With rigid-ion Morse (force field), we obtain for Sr2ZrTiO6 [Amm2] (Amm2 symmetry before relaxation) (remark: doubtful) an average volume per atom of 13 Å3/atom.